Computed values

gaseous MoO2(OMe)2⁻ (doublet, anion of: dimethoxodioxomolybdenum) was studied in ωB97X-D3(BJ), where its ZPE correction equals 2.413 eV.
gaseous SrI⁺ (singlet, cation of: strontium monoiodide) was studied in ωB97X-D3(BJ), where its ZPE correction equals 0.016 eV and its vibrational frequency (harmonic) equals 253 cm^-1.
gaseous SiEt(OMe)3⁺ (doublet, cation of: ethyltrimethoxysilane) was studied in ωB97X-D3(BJ), where its ZPE correction equals 5.262 eV.
gaseous Hf(NH2)(NMe2)3 (name: amidotris(dimethylamido)hafnium) was studied in ωB97X-D3(BJ), where its ZPE correction equals 7.325 eV.
Within ωB97X-D3(BJ), gaseous ZnCl(dmae)⁻ (doublet, anion of: chloro(2-dimethylaminoethoxo)zinc) is found to have a ZPE correction of 3.948 eV.
gaseous RhOCl⁺ (doublet, cation of: chlorooxorhodium) was studied in ωB97X-D3(BJ) (remark: a ground state's spin is unsure), where its ZPE correction equals 0.097 eV.
Within ωB97X-D3(BJ), gaseous Mo(C4H6)(CO) (name: (butadiene)(carbonyl)molybdenum) is found to have a ZPE correction of 2.616 eV.
Within ωB97X-D3(BJ), gaseous Zn(GeH3)Cl (name: chloro(germyl)zinc) is found to have a ZPE correction of 0.674 eV, a lowest normal-mode frequency (harmonic) of 81 cm^-1 and a maximum harmonic wavenumber ν̃_max of 2175 cm^-1.
Within ωB97X-D3(BJ), gaseous ZnMe(O2CH)⁻ (doublet, anion of: (formato)(methyl)zinc) is found to have a ZPE correction of 1.543 eV.
Within ωB97X-D3(BJ), gaseous HfBr4 (name: hafnium tetrabromide) is found to have a ZPE correction of 0.090 eV, a lowest normal-mode frequency (harmonic) of 62 cm^-1 and a maximum harmonic wavenumber ν̃_max of 289 cm^-1.
gaseous W(CO)5⁻ (doublet, anion of: pentacarbonyltungsten) was studied in ωB97X-D3(BJ), where its ZPE correction equals 1.097 eV.
gaseous GeCl(NH2)2 (name: diamidochlorogermanium) was studied in ωB97X-D3(BJ), where its ZPE correction equals 1.443 eV, its lowest normal-mode frequency (harmonic) equals 155 cm^-1 and its maximum harmonic wavenumber ν̃_max equals 3671 cm^-1.
gaseous C2H (name: ethynyl radical) was studied in ωB97X-D3(BJ), where its ZPE correction equals 0.409 eV.
gaseous ZrMeF3⁺ (doublet, cation of: trifluoro(methyl)zirconium) was studied in ωB97X-D3(BJ), where its ZPE correction equals 1.055 eV, its lowest normal-mode frequency (harmonic) equals 51 cm^-1 and its maximum harmonic wavenumber ν̃_max equals 3216 cm^-1.
gaseous [(ZnCl2)2]⁺ (doublet, cation of: zinc dichloride dimer) was studied in ωB97X-D3(BJ), where its ZPE correction equals 0.144 eV, its lowest normal-mode frequency (harmonic) equals 22 cm^-1 and its maximum harmonic wavenumber ν̃_max equals 466 cm^-1.
gaseous CoH(CO)4⁺ (doublet, cation of: tetracarbonylhydridocobalt) was studied in ωB97X-D3(BJ), where its ZPE correction equals 1.105 eV.
Within ωB97X-D3(BJ), gaseous Co(SiH3)(CO)3 (name: tricarbonyl(silyl)cobalt) is found to have a ZPE correction of 1.380 eV.
gaseous S(OH)2⁺ (doublet, cation of: dihydroxosulfur) was studied in ωB97X-D3(BJ), where its ZPE correction equals 0.762 eV, its lowest normal-mode frequency (harmonic) equals 203 cm^-1 and its maximum harmonic wavenumber ν̃_max equals 3684 cm^-1.
gaseous Al2Me6⁻ (doublet, rearranged, anion of: trimethylaluminium dimer) was studied in ωB97X-D3(BJ), where its ZPE correction equals 5.772 eV.
Within ωB97X-D3(BJ), gaseous CF2ClBr (name: bromochlorodifluoromethane) is found to have a ZPE correction of 0.347 eV, a lowest normal-mode frequency (harmonic) of 219 cm^-1 and a maximum harmonic wavenumber ν̃_max of 1182 cm^-1.
gaseous AsMe2Ph (name: dimethyl(phenyl)arsine) was studied in ωB97X-D3(BJ), where its ZPE correction equals 4.532 eV.
gaseous SnEt3Cl (name: chlorotriethyltin) was studied in ωB97X-D3(BJ), where its ZPE correction equals 5.381 eV.
gaseous Si(NH2)3 (name: triamidosilicon) was studied in ωB97X-D3(BJ), where its ZPE correction equals 2.134 eV.
Within ωB97X-D3(BJ), gaseous TaCl4(NC4H8)⁺ (doublet, cation of: tetrachloro(pyrrolidino)tantalum) is found to have a ZPE correction of 3.389 eV.